| crystal | system | functional | remark | result |
|---|---|---|---|---|
| aqueous cleavage of the Si-Cl bond of Si(OSiH3)3-Cl (a cluster model of SiO2 with leftover Cl) by acid hydrolysis with H3O⁺ | 3 additional explicit water molecules, 1 M etchant, associative mechanism | r2SCAN-D4/SMD//B3LYP-D4 | this method missed its lab check; the change with temperature is unreliable; probably too high, as the hydronium must stay beside the bond | log10 k (Eyring, per bond, k in s⁻¹, 80 °C, 1 M etchant) -0.7; log10 k (Eyring, per bond, k in s⁻¹, 160 °C, 1 M etchant) -0.3 |
| the aqueous cleavage of the Ge-Sn bond of GeH3-SnH3 (a cluster model of GeSn) by HF2⁻ | 3 further explicit waters, etchant at 1 mol/L, direct path with no adduct | LC-ωPBE-D3(BJ)/SMD//B3LYP-D4 | this method missed its lab check; the change with temperature is unreliable | log10 k (Eyring, per bond, k in s⁻¹, 80 °C, 1 M etchant) -9.4 |
| the aqueous cleavage of the Ge-Si bond of GeH2(SiH3)-SiH3 (a cluster model of SiGe) by water | 3 further explicit waters, in pure water, direct path with no adduct | DLPNO-CCSD(T)/CBS//B3LYP-D4 plus ωB97M-V/SMD solvation | this method missed its lab check; the change with temperature is unreliable; ωB97M-V's barriers for Ge and SiGe are far above those from measured etch rates | common logarithm of the transition-state theory (TST) rate per bond per second in pure water at 80 °C -19.5; common logarithm of the transition-state theory (TST) rate per bond per second in pure water at 160 °C -14.7 |
| H3O⁺-mediated Si–O bond hydrolysis in Si(OH)3–OSiH3 (SiO2 cluster model) in aqueous solution | no further explicit waters, etchant at 1 mol/L, associative path | r2SCAN-D4/SMD//B3LYP-D4 | this method missed its lab check; the change with temperature is unreliable; with so few waters the separated reactants lie too high, so the etchant seems too reactive | log10 k (Eyring, per bond, k in s⁻¹, 80 °C, 1 M etchant) 0.1; log10 k (Eyring, per bond, k in s⁻¹, 160 °C, 1 M etchant) 1.5 |
| aqueous cleavage of the Si-N bond of Si(SiH3)(NH2)2-NHSiH3 (a cluster model of silicon-rich nitride) by HF | 3 additional explicit water molecules, 1 M etchant, associative mechanism | ωB97M-V/C-PCM//B3LYP-D4 | this method missed its lab check; the change with temperature is unreliable; probably overstates the barrier, as another protonated group would leave first; ωB97M-V's Si-N barriers are far below those from measured etch rates | log10 k (Eyring, per bond, k in s⁻¹, 80 °C, 1 M etchant) 2.3 |
| aqueous-phase Si–O bond scission by HF + H3O⁺ in the SiO2 model cluster Si(OSiH3)2(OH)-OSiH3 | extra explicit H2O: 3, etchant: 1 mol/L, preassociated, mechanism: associative | ωB97M-V/C-PCM//B3LYP-D4 | this method missed its lab check; the change with temperature is unreliable | log10(k_Eyring/s⁻¹) per bond at 80 °C with 1 mol/L pre-associated etchant -0.8 |
| aqueous cleavage of the Si-Ge bond of Si(OSiH3)2(GeH3)-GeH3 (a cluster model of SiGe under its native oxide) by F⁻ | 3 additional explicit water molecules, 1 M etchant, associative mechanism | r2SCAN-D4/SMD//B3LYP-D4 | this method missed its lab check; the change with temperature is unreliable; rough, as its top isn't a saddle; ωB97M-V's barriers for Ge and SiGe are far above those from measured etch rates | log10 k (Eyring, per bond, k in s⁻¹, 80 °C, 1 M etchant) 5.2 |
| the aqueous cleavage of the Si-Si bond of Si(SiH3)2(OH)-SiH3 (a cluster model of silicon) by water | 6 further explicit waters, in pure water, associative path | PBE0-D3(BJ)/SMD//B3LYP-D4 | this method missed its lab check; the change with temperature is unreliable | common logarithm of the transition-state theory (TST) rate per bond per second in pure water at 80 °C -1.8; common logarithm of the transition-state theory (TST) rate per bond per second in pure water at 160 °C -1.0 |
| the aqueous cleavage of the Ge-Ge bond of GeH(OH)2-GeH3 (a cluster model of germanium) by HF | 3 further explicit waters, etchant at 1 mol/L, associative path | ωB97M-V/C-PCM//B3LYP-D4 | this method missed its lab check; the change with temperature is unreliable; ωB97M-V's barriers for Ge and SiGe are far above those from measured etch rates | log10 k (Eyring, per bond, k in s⁻¹, 80 °C, 1 M etchant) -10.6 |
| aqueous-phase scission of the Si-C linkage by NH2O⁻ in the Si(OSiH3)3-CH3 cluster representing an organosilicate low-κ dielectric | 3 additional explicit water molecules, 1 M etchant, associative mechanism | ωB97M-V/C-PCM//B3LYP-D4 | this method missed its lab check; the change with temperature is unreliable; B3LYP-D4 and ωB97M-V disagree, so the saddle may be misplaced | log10 k (Eyring, per bond, k in s⁻¹, 80 °C, 1 M etchant) -7.1 |
| H3O⁺-mediated Si–O bond hydrolysis in Si(OH)3–OSi(OH)3 (SiO2 cluster model) in aqueous solution | 2 additional explicit water molecules, 1 M etchant, associative mechanism | ωB97M-V/C-PCM//B3LYP-D4 | this method missed its lab check; the change with temperature is unreliable; probably too high, as the hydronium must stay beside the bond | log10 k (Eyring, per bond, k in s⁻¹, 80 °C, 1 M etchant) 0.5; log10 k (Eyring, per bond, k in s⁻¹, 160 °C, 1 M etchant) 1.1 |
| aqueous oxidation of the Si-H bond of Si(OH)-H on an edge of a ten-atom cage cut from silicon and capped with H, as on a (100) face (a cluster model of silicon) by HO2⁻ | stepwise oxidative pathway, 1 M etchant, 3 added explicit waters | ωB97M-V/C-PCM//B3LYP-D4 | this method missed its lab check; the change with temperature is unreliable; probably too high, as this functional overestimates saddles with a long O-O bond | log10 k (Eyring, per bond, k in s⁻¹, 80 °C, 1 M etchant) 3.7 |